Simulation summary

C19H31ClN2O (P1); r²SCAN+rVV10 shifted to the HSE06 gap; refractive index n (λ → ∞): 1.64; clamped-ion dielectric permittivity ε(∞): 2.70; index of refraction n for 589 nm light: 1.67; optical anisotropy Δn in the long-wavelength limit: 0.116; birefringence value (Δn) at λ = 589 nm: 0.129; Abbe no.: 44
Ca2Cr(PO4)2·2H2O (No. 2); r²SCAN+U shifted to the HSE06 gap; refractive index n (λ → ∞): 1.64; clamped-ion dielectric permittivity ε(∞): 2.68; index of refraction n for 589 nm light: 1.65; optical anisotropy Δn in the long-wavelength limit: 0.032; birefringence value (Δn) at λ = 589 nm: 0.032; Abbe no.: 76